DFT results

Crystal, Symmetry, Functional, Result
KPbO2, P-1, r²SCAN, nearest-neighbour Pb–O distance 2.14 Å; nearest-neighbour K–O distance 2.69 Å
La2ScInO6, P21/c, r²SCAN, Pugh ratio (K/G) 2.21; longitudinal sound velocity v_L 6.36 km s⁻¹; shear sound velocity 3.38 km s⁻¹; Debye-averaged speed of sound 3.78 km s⁻¹; characteristic Debye temperature Θ 470 K; theoretical minimum κ_L 1.3 W/m·K